Calculated properties

[HSE] low quartz (SiO2), Zr_Si-V_Si associate, charge -1, spin 1/2, about C1 symmetry, nucleus: O with 1 O at 1.32 Å and 1 Zr at 2.42 Å, part of the defect and with the most spin: p-orbital spin population in the atom's PAW sphere = 0.552 electrons
[HSE] monoclinic HfO2, Co_i, charge +1, spin 1, about Ci symmetry, nucleus: O with 1 Co at 2.04 Å and 3 Hf at 2.11 to 2.15 Å, 2.04 Å from the atom with the most spin, mean of 2 alike: p-orbital spin population in the atom's PAW sphere = 0.021 electrons